Calculated properties

Task: estimate the DFT-HSE06 result for ordered Sn0.3Si0.7 [I-4m2, #119] (uniaxial strain ∥ [110]: -1.5%).
Answer: strain energy 1.643 meV atom⁻¹ and tension-positive uniaxial stress -1.433 GPa

Task: estimate the MS2 result for MgCd3S4 [P-43m] (-1.6% biaxial strain in the (001) plane).
Answer: strain energy 2.143 meV atom⁻¹ and avg. in-plane stress (+ = tension) -0.789 GPa

Task: estimate the mBEEF result for CaAl2C2 [P-3m1] (-2.4% biaxial strain in the (0001) plane).
Answer: strain energy 18.36 meV atom⁻¹ and avg. in-plane stress (+ = tension) -9.723 GPa

Q: What does r2SCAN+D3(BJ) give for Ga1 Mg2 N4 P1 [Pmn21, #31] (-0.8% (001) biaxial strain)?
A: The strain energy is 1.654 meV atom⁻¹ and the avg. in-plane stress (+ = tension) is -3.096 GPa.

Q: What does LAK give for Sc2InN3 [P-3m1] (-1.2% biaxial strain in the (0001) plane)?
A: The strain energy is 5.469 meV atom⁻¹ and the avg. in-plane stress (+ = tension) is -5.588 GPa.

Task: estimate the GFN1-xTB (tight binding) result for Al3 As3 Ga1 Sb1 [P3m1, #156] (+1.2% (0001) biaxial strain).
Answer: strain energy 2.619 meV atom⁻¹ and avg. in-plane stress (+ = tension) 1.478 GPa

Task: estimate the DFT-PBEsol result for Al1 B1 Ga1 P3 [P3m1, #156] (+1.5% biaxial (0001) strain at constant perpendicular cell length).
Answer: strain energy 5.266 meV atom⁻¹ and avg. in-plane stress (+ = tension) 3.183 GPa

Q: What does SevenNet-l3i5 (machine-learned potential) give for MgSc3O [Pm-3m] (+1.5% shear strain between [110] and [001])?
A: The strain energy is 0.560 meV atom⁻¹ and the tangential stress is 0.663 GPa.